First-principles data

1. HfO$_{2}$ (amorphous, initially bare) after HBr adsorption to a surface coverage of 0.8 per square nanometer, surface area of 1.20 nm² per cell: r²SCAN+rVV10 (remark: one patch of a glass that a learned potential made) mean Bader charge before the modification (surface O bonded to 1 H of the added atoms) -1.26 e, mean Bader charge after the modification (surface O bonded to 1 H of the added atoms) -1.31 e, mean length of the intact back bonds to Hf before the modification (surface O bonded to 1 H of the added atoms) 1.986 Å, mean length of the intact back bonds to Hf after the modification (surface O bonded to 1 H of the added atoms) 2.173 Å
2. initially clean bixbyite In$_{2}$O$_{3}$(111) after adsorption of 0.6 HF/nm², surface area of 1.78 nm² per cell: r²SCAN+rVV10 mean Bader charge before the modification (surface In bonded to 1 F of the added atoms) 1.90 e, mean Bader charge after the modification (surface In bonded to 1 F of the added atoms) 1.99 e, mean length of the intact back bonds to O before the modification (surface In bonded to 1 F of the added atoms) 2.152 Å, mean length of the intact back bonds to O after the modification (surface In bonded to 1 F of the added atoms) 2.195 Å
3. initially bare Si0.5Ge0.5(100), with buckled dimers (p(2×2)), after adsorbing 3.3 HCl per nm², surface area of 1.23 nm² per cell: r²SCAN+rVV10 (remark: one random arrangement of the alloy) mean Bader charge before the modification (surface Ge bonded to 1 H of the added atoms) 0.03 e, mean Bader charge after the modification (surface Ge bonded to 1 H of the added atoms) 0.18 e, mean length of the intact back bonds to Ge, Si before the modification (surface Ge bonded to 1 H of the added atoms) 2.488 Å, mean length of the intact back bonds to Ge, Si after the modification (surface Ge bonded to 1 H of the added atoms) 2.433 Å
4. hydroxylated wurtzite ZnO(0001) (5.6 bridging OH/nm²) following adsorption of 3.7 HF/nm², surface area of 1.08 nm² per cell: r²SCAN+rVV10 (remark: a rebuilt layer, which a real surface needn't reach; the polar slab has an unscreened field) mean Bader charge before the modification (surface O bonded to 1 H of the added atoms) -1.25 e, mean Bader charge after the modification (surface O bonded to 1 H of the added atoms) -1.26 e, mean length of the intact back bonds to Zn before the modification (surface O bonded to 1 H of the added atoms) 2.144 Å, mean length of the intact back bonds to Zn after the modification (surface O bonded to 1 H of the added atoms) 2.024 Å
5. initially clean α-Al$_{2}$O$_{3}$(0001) surface after adsorption of 15.3 HCl molecules per nm², surface area of 1.37 nm² per cell: r²SCAN+rVV10 (remark: a rebuilt layer, which a real surface needn't reach) mean Bader charge before the modification (lifted surface O bonded to 1 H of the added atoms) -1.71 e, mean Bader charge after the modification (lifted surface O bonded to 1 H of the added atoms) -1.53 e, mean length of the intact back bonds to Al before the modification (lifted surface O bonded to 1 H of the added atoms) 1.730 Å, mean length of the intact back bonds to Al after the modification (lifted surface O bonded to 1 H of the added atoms) 1.828 Å
6. initially unpassivated GaAs(110) with chlorine adsorbed to an areal density of 17.7 atoms/nm², surface area of 1.35 nm² per cell: r²SCAN+rVV10 (remark: a rebuilt layer, which a real surface needn't reach) mean Bader charge before the modification (lifted surface Ga bonded to 3 Cl of the added atoms) 0.68 e, mean Bader charge after the modification (lifted surface Ga bonded to 3 Cl of the added atoms) 1.29 e, mean length of the intact back bonds to As before the modification (lifted surface Ga bonded to 3 Cl of the added atoms) 2.417 Å, mean length of the intact back bonds to As after the modification (lifted surface Ga bonded to 3 Cl of the added atoms) 2.459 Å
7. initially bare (110)-oriented rutile TiO$_{2}$ after a surface uptake of 0.9 × 10¹⁴ HF/cm², surface area of 1.15 nm² per cell: r²SCAN+rVV10 (remark: sensitive to the slab's thickness) mean Bader charge before the modification (surface O bonded to 1 H of the added atoms) -1.04 e, mean Bader charge after the modification (surface O bonded to 1 H of the added atoms) -1.23 e, mean length of the intact back bonds to Ti before the modification (surface O bonded to 1 H of the added atoms) 1.817 Å, mean length of the intact back bonds to Ti after the modification (surface O bonded to 1 H of the added atoms) 2.012 Å
8. Cl-covered cubic TaN(100) at a coverage of 1.3 Cl atoms/nm², starting from the clean surface, surface area of 0.77 nm² per cell: r²SCAN+rVV10 (remark: the starting surface has a lower form) mean Bader charge before the modification (surface Ta bonded to 1 Cl of the added atoms) 1.90 e, mean Bader charge after the modification (surface Ta bonded to 1 Cl of the added atoms) 2.13 e, mean length of the intact back bonds to N before the modification (surface Ta bonded to 1 Cl of the added atoms) 2.189 Å, mean length of the intact back bonds to N after the modification (surface Ta bonded to 1 Cl of the added atoms) 2.224 Å
9. Cl-substituted GaN(0001) (5.7 OH replaced per nm², top Ga initially 75% OH-capped and 25% H$_{2}$O-capped), surface area of 1.05 nm² per cell: r²SCAN+rVV10 (remark: a rebuilt layer, which a real surface needn't reach; the polar slab has an unscreened field; the starting surface has a lower form) mean Bader charge before the modification (lifted surface Ga bonded to 1 Cl of the added atoms) 1.74 e, mean Bader charge after the modification (lifted surface Ga bonded to 1 Cl of the added atoms) 1.90 e
10. siloxane-bridged (0001) surface of α-quartz SiO$_{2}$, initially bare, after substitution of 2 Cl for each of 0.7 O atoms per nm², surface area of 1.44 nm² per cell: r²SCAN+rVV10 mean Bader charge before the modification (surface Si bonded to 1 Cl of the added atoms) 3.35 e, mean Bader charge after the modification (surface Si bonded to 1 Cl of the added atoms) 3.30 e, mean length of the intact back bonds to O before the modification (surface Si bonded to 1 Cl of the added atoms) 1.609 Å, mean length of the intact back bonds to O after the modification (surface Si bonded to 1 Cl of the added atoms) 1.606 Å
11. fluorinated (010) face of β-phase Ga$_{2}$O$_{3}$ in a rearranged configuration with both terminal and bridging F atoms, after adsorbing 5.8 molecules of HF per square nanometer, surface area of 1.37 nm² per cell: r²SCAN+rVV10 (remark: a rebuilt layer, which a real surface needn't reach) mean Bader charge before the modification (lifted surface Ga bonded to 2 F of the added atoms) 2.08 e, mean Bader charge after the modification (lifted surface Ga bonded to 2 F of the added atoms) 2.19 e, mean length of the intact back bonds to F before the modification (lifted surface Ga bonded to 2 F of the added atoms) 1.954 Å, mean length of the intact back bonds to F after the modification (lifted surface Ga bonded to 2 F of the added atoms) 1.918 Å
12. bare Cu(110) following fluorine adsorption, 16.7 × 10¹⁴ cm⁻² F added, surface area of 0.72 nm² per cell: r²SCAN+rVV10 (remark: a rebuilt layer, which a real surface needn't reach) mean Bader charge before the modification (surface Cu bonded to 1 F of the added atoms) -0.01 e, mean Bader charge after the modification (surface Cu bonded to 1 F of the added atoms) 0.21 e, mean length of the intact back bonds to Cu before the modification (surface Cu bonded to 1 F of the added atoms) 2.518 Å, mean length of the intact back bonds to Cu after the modification (surface Cu bonded to 1 F of the added atoms) 2.517 Å
13. initially bare TiN(100) after substitution of 5.6 N/nm² by O, surface area of 0.71 nm² per cell: r²SCAN+rVV10 mean Bader charge before the modification (surface Ti bonded to 2 O of the added atoms) 1.84 e, mean Bader charge after the modification (surface Ti bonded to 2 O of the added atoms) 1.75 e, mean length of the intact back bonds to N before the modification (surface Ti bonded to 2 O of the added atoms) 2.075 Å, mean length of the intact back bonds to N after the modification (surface Ti bonded to 2 O of the added atoms) 2.031 Å
14. initially bare NiAl(110), after adsorbing 26.0 O per nm², 0.92 nm² cell: r²SCAN+rVV10 (remark: a rebuilt layer, which a real surface needn't reach) mean Bader charge before the modification (lifted surface Al bonded to 3 O of the added atoms) 2.00 e, mean Bader charge after the modification (lifted surface Al bonded to 3 O of the added atoms) 2.38 e, mean length of the intact back bonds to Ni before the modification (lifted surface Al bonded to 3 O of the added atoms) 2.443 Å, mean length of the intact back bonds to Ni after the modification (lifted surface Al bonded to 3 O of the added atoms) 2.657 Å
15. initially bare Si(100), with buckled dimers (p(2×2)), after adsorbing 6.8 HF per nm², 1.18 nm² cell: r²SCAN+rVV10 (remark: a rebuilt layer, which a real surface needn't reach) mean Bader charge before the modification (lifted surface Si bonded to 3 F of the added atoms) -0.35 e, mean Bader charge after the modification (lifted surface Si bonded to 3 F of the added atoms) 2.14 e
16. initially bare monoclinic ZrO2(-111), after replacing 6.8 O per nm² by 2 Cl each, 1.33 nm² cell: r²SCAN+rVV10 (remark: a rebuilt layer, which a real surface needn't reach) mean Bader charge before the modification (surface Zr bonded to 2 Cl of the added atoms) 2.65 e, mean Bader charge after the modification (surface Zr bonded to 2 Cl of the added atoms) 2.61 e, mean length of the intact back bonds to O before the modification (surface Zr bonded to 2 Cl of the added atoms) 2.180 Å, mean length of the intact back bonds to O after the modification (surface Zr bonded to 2 Cl of the added atoms) 2.123 Å
17. bare Ir(111) following sulfur adsorption, 11.8 × 10¹⁴ cm⁻² S added, surface area of 0.76 nm² per cell: r²SCAN+rVV10 (remark: a rebuilt layer, which a real surface needn't reach) mean Bader charge before the modification (lifted surface Ir bonded to 4 S of the added atoms) -0.07 e, mean Bader charge after the modification (lifted surface Ir bonded to 4 S of the added atoms) 0.39 e, mean length of the intact back bonds to Ir before the modification (lifted surface Ir bonded to 4 S of the added atoms) 2.711 Å, mean length of the intact back bonds to Ir after the modification (lifted surface Ir bonded to 4 S of the added atoms) 2.887 Å
18. bare Pt(111) following bromine adsorption, 15.0 × 10¹⁴ cm⁻² Br added, surface area of 0.80 nm² per cell: r²SCAN+rVV10 (remark: a rebuilt layer, which a real surface needn't reach; r2SCAN+rVV10's magnetism here may be an artefact) mean Bader charge before the modification (surface Pt bonded to 1 Br of the added atoms) -0.05 e, mean Bader charge after the modification (surface Pt bonded to 1 Br of the added atoms) 0.06 e, mean length of the intact back bonds to Pt before the modification (surface Pt bonded to 1 Br of the added atoms) 2.783 Å, mean length of the intact back bonds to Pt after the modification (surface Pt bonded to 1 Br of the added atoms) 2.767 Å
19. initially bare Ag(111), after adsorbing 3.5 I per nm², 0.86 nm² cell: r²SCAN+rVV10 mean Bader charge before the modification (surface Ag bonded to 1 I of the added atoms) -0.02 e, mean Bader charge after the modification (surface Ag bonded to 1 I of the added atoms) 0.08 e, mean length of the intact back bonds to Ag before the modification (surface Ag bonded to 1 I of the added atoms) 2.881 Å, mean length of the intact back bonds to Ag after the modification (surface Ag bonded to 1 I of the added atoms) 2.886 Å
20. initially bare amorphous InGaZnO4, after replacing 6.0 O per nm² by S, 1.16 nm² cell: r²SCAN+rVV10 (remark: a rebuilt layer, which a real surface needn't reach; one patch of a glass that a learned potential made) mean Bader charge before the modification (surface Ga bonded to 1 S of the added atoms) 1.93 e, mean Bader charge after the modification (surface Ga bonded to 1 S of the added atoms) 1.77 e, mean length of the intact back bonds to O before the modification (surface Ga bonded to 1 S of the added atoms) 1.868 Å, mean length of the intact back bonds to O after the modification (surface Ga bonded to 1 S of the added atoms) 1.861 Å
21. bare Al(100) following oxygen adsorption, 3.1 × 10¹⁴ cm⁻² O added, surface area of 1.27 nm² per cell: r²SCAN+rVV10 (remark: a rebuilt layer, which a real surface needn't reach) mean Bader charge before the modification (surface Al bonded to 1 O of the added atoms) 0.00 e, mean Bader charge after the modification (surface Al bonded to 1 O of the added atoms) 0.63 e, mean length of the intact back bonds to Al before the modification (surface Al bonded to 1 O of the added atoms) 2.838 Å, mean length of the intact back bonds to Al after the modification (surface Al bonded to 1 O of the added atoms) 2.938 Å
22. rearranged form of amorphous Si3N4 with F and NH, after replacing 1.7 N per nm² by 3 F each, surface area of 1.16 nm² per cell: r²SCAN+rVV10 (remark: a rebuilt layer, which a real surface needn't reach; one patch of a glass that a learned potential made) mean Bader charge before the modification (surface Si bonded to 1 F of the added atoms) 3.20 e, mean Bader charge after the modification (surface Si bonded to 1 F of the added atoms) 3.26 e, mean length of the intact back bonds to N before the modification (surface Si bonded to 1 F of the added atoms) 1.756 Å, mean length of the intact back bonds to N after the modification (surface Si bonded to 1 F of the added atoms) 1.732 Å
23. bare Ni(100) following hydrogen adsorption, 16.7 × 10¹⁴ cm⁻² H added, surface area of 0.96 nm² per cell: r²SCAN+rVV10 mean Bader charge before the modification (surface Ni bonded to 4 H of the added atoms) -0.01 e, mean Bader charge after the modification (surface Ni bonded to 4 H of the added atoms) 0.18 e, mean length of the intact back bonds to Ni before the modification (surface Ni bonded to 4 H of the added atoms) 2.428 Å, mean length of the intact back bonds to Ni after the modification (surface Ni bonded to 4 H of the added atoms) 2.466 Å
24. (010) surface of NiSi (indexed in Pnma with b as the shortest axis), initially clean, following adsorption of 10.6 fluorine atoms per nm², surface area of 1.13 nm² per cell: r²SCAN+rVV10 (remark: a rebuilt layer, which a real surface needn't reach; the starting surface has a lower form) mean Bader charge before the modification (surface Si bonded to 1 F of the added atoms) 0.29 e, mean Bader charge after the modification (surface Si bonded to 1 F of the added atoms) 1.30 e, mean length of the intact back bonds to Ni, Si before the modification (surface Si bonded to 1 F of the added atoms) 2.372 Å, mean length of the intact back bonds to Ni, Si after the modification (surface Si bonded to 1 F of the added atoms) 2.311 Å
25. pristine AlN(10$\bar{1}$0) after adsorption of 2.2 HBr/nm², surface area of 0.93 nm² per cell: r²SCAN+rVV10 mean Bader charge before the modification (surface Al bonded to 1 Br of the added atoms) 2.43 e, mean Bader charge after the modification (surface Al bonded to 1 Br of the added atoms) 2.48 e, mean length of the intact back bonds to N before the modification (surface Al bonded to 1 Br of the added atoms) 1.810 Å, mean length of the intact back bonds to N after the modification (surface Al bonded to 1 Br of the added atoms) 1.875 Å
26. HF adsorbed at 4.1 nm⁻² on hydroxylated bixbyite Y$_{2}$O$_{3}$(111) bearing 3.1 bridge-bonded OH per nm², surface area of 1.94 nm² per cell: r²SCAN+rVV10 mean Bader charge before the modification (surface Y bonded to 1 F of the added atoms) 2.22 e, mean Bader charge after the modification (surface Y bonded to 1 F of the added atoms) 2.25 e, mean length of the intact back bonds to O before the modification (surface Y bonded to 1 F of the added atoms) 2.306 Å, mean length of the intact back bonds to O after the modification (surface Y bonded to 1 F of the added atoms) 2.334 Å
27. initially bare CoSi2(111), ending in a Si-Co-Si trilayer, after adsorbing 24.6 F per nm², surface area of 1.10 nm² per cell: r²SCAN+rVV10 (remark: a rebuilt layer, which a real surface needn't reach) mean Bader charge before the modification (surface Si bonded to 1 F of the added atoms) 0.57 e, mean Bader charge after the modification (surface Si bonded to 1 F of the added atoms) 1.23 e, mean length of the intact back bonds to Co before the modification (surface Si bonded to 1 F of the added atoms) 2.302 Å, mean length of the intact back bonds to Co after the modification (surface Si bonded to 1 F of the added atoms) 2.449 Å